{"formula": "hexagonal Ni2In", "sg": "P63/mmc", "case": "at 2 GPa", "xc": "GGA-PBEsol", "near-Fermi-level density of states (DOS, window half-width ≈ 0.2 eV) [states/eV per atom]": 0.671}
{"formula": "tetragonal W5Mo2", "sg": "No. 139", "case": "under biaxial strain of +2.4% in the (001) plane, other dimensions fixed", "xc": "GGA-PBEsol", "near-Fermi-level density of states (DOS, window half-width ≈ 0.2 eV) [states/eV per atom]": 0.525, "strain energy [meV per atom]": 39.91, "average in-plane stress (σxx + σyy)/2 (tensile > 0) [GPa]": 15.95}